compound	case	theory	remark	average energy change of the reaction per molecule [eV]	re-adsorption reaction energy of the least strongly bound molecule [eV]
amorphous SiO2 with 4.1 OH/nm²	full inhibitor layer of dichlorodimethylsilane (bound by SiMe2Cl2 + H* → SiC2H6Cl* + HCl), inhibitor coverage 2.8 nm⁻² (molecules), 1.45 nm² cell	HSE06-D3(BJ)//r2SCAN+rVV10	r2SCAN+rVV10 missed its lab check on layers' densities and losses; one patch of a glass that a learned potential made; the slab has a lower form; this layer may not form	-0.41	-0.35
clean Mo(110)	full inhibitor layer of 2,2,6,6-tetramethyl-3,5-heptanedione (enol) (bound by Hthd → C11H19O2* + ½ H2), inhibitor coverage 1.3 nm⁻² (molecules), 1.54 nm² cell	RPBE//r2SCAN+rVV10	r2SCAN+rVV10 missed its lab check on layers' densities and losses	-0.54	-0.38
bare Ru(0001)	full inhibitor layer of trimethoxy(propyl)silane (bound by Si(nPr)(OMe)3 → SiC6H15O3* + ½ H2), 1.57 nm² cell, 1.9 molecules per nm²	optB88-vdW//r2SCAN+rVV10	r2SCAN+rVV10 missed its lab check on layers' densities and losses	-1.18	-0.98
amorphous HfO2 with 6.7 OH/nm²	full inhibitor layer of bis(dimethylamino)dimethylsilane (bound by SiMe2(NMe2)2 + H* → SiC4H12N* + C2H7N), inhibitor coverage 1.7 nm⁻² (molecules), 1.19 nm² cell	HSE06-D3(BJ)//r2SCAN+rVV10	r2SCAN+rVV10 missed its lab check on layers' densities and losses; one patch of a glass that a learned potential made; sensitive to the site; the full layer is bonded otherwise than a lone molecule	-1.44	-1.41